First-principles data

According to r2SCAN ΔSCF on r2SCAN+rVV10 geometries, an Al atom (in AlClH2N; bonded to N and Cl, and to 2 N of the surface) of the adsorbed product of the step N-AlMeCl* + NH3 → N-AlCl(NH2)* + CH4 (earlier: AlMe2Cl monomer binds at N-H and loses Me as CH4) on AlN(10-10) with coadsorbed NH2 and H, one on each first-layer Al and N atom, respectively (coverage 1.08 per nm²) (remark: its lab check passed, but had no case like this; its calibration, in a metal, may not carry over; the product may have lower forms) has a binding energy Eb of the aluminum 2p3/2 level with respect to the vacuum level of the surface without adsorbates (calibrated to one measured line) of 78.14 eV. According to DFT-r2SCAN, a neutral Ir monovacancy (V_Ir) in iridium monosilicide (space group Pnma) (removed Ir referred to the pure element) (remark: not checked against measurements) has a formation energy E_f of 1.85 eV. At the RPBE + dilute-defect thermodynamics level, a Zr monovacancy (V_Zr) in zirconium monosilicide (space group Cmcm) (remark: not checked against measurements) shows a low-temperature effective formation energy at exact stoichiometry of 2.09 eV. At the r2SCAN+rVV10 level, Ir/1H-WSe2 free-standing monolayer with one Se2 double vacancy, both Se atoms of a column removed (one Ir atom) (at the transition state for passing through) shows a magnitude of z relative to the sheet midplane of 0.08 Å, a QTAIM charge of Ir of -0.85 e, a Hirshfeld moment on Ir of 0.08 Bohr magnetons, a M_tot of 1 Bohr magnetons, a shortest iridium–tungsten distance of 2.31 Å and a deformation energy of the sheet of 4.42 eV. According to ωB97M-V/SMD//B3LYP-D4, the aqueous cleavage of the Hf-N bond of Hf(NH2)3-NHHf(NH2)3 (a cluster model of a nitrogen-rich nitride of Hf) by HCl (3 further explicit waters, etchant at 1 mol/L, its parts already together, a path on which the metal first binds the new group) (remark: this method missed its lab check; rough, as its top isn't a saddle; the metal has fewer neighbors than in many solids, so may react far more easily than its film; the metal may hold too few waters; ωB97M-V's barriers on metals are below measured ones; forms with a further bridge, which can be much lower, were left out) has a gas-phase electronic term ΔE‡_gas of the Gibbs energy of activation at 25 °C of 139.8 kJ/mol, a continuum solvation contribution to the Gibbs energy of activation at 25 °C of -70.9 kJ/mol, a contribution of the zero-point energy change to the free energy of activation at 25 °C of -7.6 kJ/mol, a ΔH‡_thermal (25 °C, excl. ZPE) of 1.0 kJ/mol and an entropic contribution (−TΔS‡) to the Gibbs free energy of activation at 25 °C of -3.2 kJ/mol. According to scalar-relativistic MP2, the Ca + Sr system (two neutral atoms in free space) (lowest electronic state found, head-on collision, by centre-of-mass energy) (remark: not checked against measurements) has a turning-point distance for a collision energy of 1000 eV of 0.556 Å. According to HSE06-D3//r2SCAN+rVV10, CH4 on substrate-free monolayer h-BN (coverage 0.74 per nm², intact) (remark: not checked against measurements) has an E_ads (negative for stable adsorption) of -0.13 eV. At the HSE06-D3(BJ)//r2SCAN+rVV10 level, the reaction SiMe(NMe2)3 → SiMe(NMe2)2* + NMe2* (SiMe(NMe2)3 = tris(dimethylamino)(methyl)silane) on OH-terminated amorphous HfO2 (6.7 OH nm⁻²) (1.19 nm² cell) (remark: not checked against measurements; one patch of a glass that a learned potential made; other bonds change too) shows a ΔEr for forming the adsorbed products from the non-interacting reactants of -1.11 eV. According to RPBE//rev-vdW-DF2, Mo(N(CH3)2)(ads) on Mo(111) (remark: the same calculation in rev-vdW-DF2 missed its lab check) has a reaction energy to form it from solid molybdenum and gaseous CH4, NH3 and H2 of 1.50 eV. According to rev-vdW-DF2, CH3C(CH2)O(ads) → CH3C(CH)O(ads) + H(ads) on the Cu(111) surface has a dTS(C-H), breaking bond of 1.77 Å, a magnitude of the imaginary frequency at the transition state in the rigid-slab approximation of 993 1/cm, a net atomic Bader charges summed over the adsorbate in the transition state of -0.78 e and a change in forward activation energy on including zero-point energy of -0.17 eV. At the transition-state theory on ωB97M(2)//PBE0-D3(BJ) with Lindemann falloff level, the gas-phase reaction SiH3Br → SiHBr + H2 (remark: the same calculation in ωB97M-V missed its lab check on main-group rates) shows a base-10 logarithm of the reaction rate constant in s⁻¹ at 300 °C in N2 at 100 Pa of -11.5. At the DD-r2SCAN level, substitutional Sb on the Ga site (Sb_Ga) in monoclinic gallium sesquioxide (in its lowest form at each charge) (remark: not checked against measurements) shows a transition level (2+/0) above Ev of 4.49 eV, a pressure derivative of the (+2/0) level position above the valence-band maximum of 30 meV/GPa and a d(EC − ET)/dp, +2/0 level of 15 meV/GPa.